crystal; symmetry; functional; result
tetragonal GaIr₂CaP; P4/nmm; r²SCAN; "free-carrier plasma frequency 4.35 eV; root-mean-square Fermi velocity 5.70 ×10⁵ m/s; electrical resistivity times electron MFP 15.6 ×10⁻¹⁶ Ω m²; lowest free-carrier plasma energy 4.28 eV; maximum plasma frequency 4.39 eV; resistivity × MFP along the best axis 14.5 ×10⁻¹⁶ Ω m²"
monoclinic Mn₃Hf₂Si; C2/m; r²SCAN; "free-carrier plasma frequency 3.14 eV; root-mean-square Fermi velocity 2.88 ×10⁵ m/s; electrical resistivity times electron MFP 15.8 ×10⁻¹⁶ Ω m²; lowest free-carrier plasma energy 3.09 eV; maximum plasma frequency 3.21 eV; resistivity × MFP along the best axis 14.7 ×10⁻¹⁶ Ω m²"
AgAu2SiTe4; I-42m; r2SCAN+rVV10; "free-carrier plasma frequency 2.86 eV; root-mean-square Fermi velocity 3.75 ×10⁵ m/s; electrical resistivity times electron MFP 25.4 ×10⁻¹⁶ Ω m²; lowest free-carrier plasma energy 2.72 eV; maximum plasma frequency 2.93 eV; resistivity × MFP along the best axis 22.8 ×10⁻¹⁶ Ω m²"
tetragonal AuPd₁₄Zr; P4/mmm; r²SCAN; "free-carrier plasma frequency 4.31 eV; root-mean-square Fermi velocity 3.37 ×10⁵ m/s; electrical resistivity times electron MFP 10.7 ×10⁻¹⁶ Ω m²; lowest free-carrier plasma energy 3.74 eV; maximum plasma frequency 4.57 eV; resistivity × MFP along the best axis 9.87 ×10⁻¹⁶ Ω m²"
tetragonal AlOs₂V₂; I4/mmm; r²SCAN; "free-carrier plasma frequency 4.02 eV; root-mean-square Fermi velocity 5.59 ×10⁵ m/s; electrical resistivity times electron MFP 18.7 ×10⁻¹⁶ Ω m²; lowest free-carrier plasma energy 2.19 eV; maximum plasma frequency 4.68 eV; resistivity × MFP along the best axis 14.1 ×10⁻¹⁶ Ω m²"
NbMo; Pm-3m; r²SCAN; "free-carrier plasma frequency 8.41 eV; root-mean-square Fermi velocity 9.02 ×10⁵ m/s; electrical resistivity times electron MFP 6.48 ×10⁻¹⁶ Ω m²"
La3AgIn2; P-3m1; r²SCAN; "free-carrier plasma frequency 2.12 eV; root-mean-square Fermi velocity 2.41 ×10⁵ m/s; electrical resistivity times electron MFP 33.0 ×10⁻¹⁶ Ω m²; lowest free-carrier plasma energy 1.74 eV; maximum plasma frequency 2.29 eV; resistivity × MFP along the best axis 29.9 ×10⁻¹⁶ Ω m²"
tetragonal Pd₂YbAs₂; I4/mmm; r²SCAN; "free-carrier plasma frequency 4.38 eV; root-mean-square Fermi velocity 5.41 ×10⁵ m/s; electrical resistivity times electron MFP 14.1 ×10⁻¹⁶ Ω m²; lowest free-carrier plasma energy 3.95 eV; maximum plasma frequency 5.13 eV; resistivity × MFP along the best axis 10.5 ×10⁻¹⁶ Ω m²"
hexagonal SnGaMo₄C₂; P6̄m2; r²SCAN; "free-carrier plasma frequency 4.79 eV; root-mean-square Fermi velocity 4.64 ×10⁵ m/s; electrical resistivity times electron MFP 10.2 ×10⁻¹⁶ Ω m²; lowest free-carrier plasma energy 3.43 eV; maximum plasma frequency 5.35 eV; resistivity × MFP along the best axis 8.20 ×10⁻¹⁶ Ω m²"
tetragonal Ga₃CuIr₄La₂; P4̄m2; r²SCAN; "free-carrier plasma frequency 3.24 eV; root-mean-square Fermi velocity 4.33 ×10⁵ m/s; electrical resistivity times electron MFP 21.2 ×10⁻¹⁶ Ω m²; lowest free-carrier plasma energy 2.04 eV; maximum plasma frequency 3.69 eV; resistivity × MFP along the best axis 16.3 ×10⁻¹⁶ Ω m²"
orthorhombic AlMgLa; Imma; r²SCAN; "free-carrier plasma frequency 3.81 eV; root-mean-square Fermi velocity 5.43 ×10⁵ m/s; electrical resistivity times electron MFP 19.6 ×10⁻¹⁶ Ω m²; lowest free-carrier plasma energy 3.03 eV; maximum plasma frequency 4.18 eV; resistivity × MFP along the best axis 16.6 ×10⁻¹⁶ Ω m²"
monoclinic Bi₅Y₆Se; C2/m; r2SCAN+rVV10; "free-carrier plasma frequency 2.90 eV; root-mean-square Fermi velocity 6.86 ×10⁵ m/s; electrical resistivity times electron MFP 40.6 ×10⁻¹⁶ Ω m²; lowest free-carrier plasma energy 2.83 eV; maximum plasma frequency 3.00 eV; resistivity × MFP along the best axis 38.0 ×10⁻¹⁶ Ω m²"
Sc8CO3S3; R-3m; r²SCAN; "free-carrier plasma frequency 2.33 eV; root-mean-square Fermi velocity 2.90 ×10⁵ m/s; electrical resistivity times electron MFP 28.7 ×10⁻¹⁶ Ω m²; lowest free-carrier plasma energy 1.95 eV; maximum plasma frequency 2.50 eV; resistivity × MFP along the best axis 25.4 ×10⁻¹⁶ Ω m²"
Mg14CuBi; P-6m2; r²SCAN; "free-carrier plasma frequency 4.62 eV; root-mean-square Fermi velocity 6.99 ×10⁵ m/s; electrical resistivity times electron MFP 16.9 ×10⁻¹⁶ Ω m²; lowest free-carrier plasma energy 4.42 eV; maximum plasma frequency 5.01 eV; resistivity × MFP along the best axis 15.1 ×10⁻¹⁶ Ω m²"
tetragonal ZnNi₁₂Mn₃; P4/mmm; r²SCAN; "free-carrier plasma frequency 4.66 eV; root-mean-square Fermi velocity 4.37 ×10⁵ m/s; electrical resistivity times electron MFP 11.8 ×10⁻¹⁶ Ω m²; lowest free-carrier plasma energy 4.19 eV; maximum plasma frequency 4.88 eV; resistivity × MFP along the best axis 10.4 ×10⁻¹⁶ Ω m²"
La5Ru2Sb; I4/mcm; r²SCAN; "free-carrier plasma frequency 2.22 eV; root-mean-square Fermi velocity 2.53 ×10⁵ m/s; electrical resistivity times electron MFP 27.7 ×10⁻¹⁶ Ω m²; lowest free-carrier plasma energy 2.12 eV; maximum plasma frequency 2.27 eV; resistivity × MFP along the best axis 26.8 ×10⁻¹⁶ Ω m²"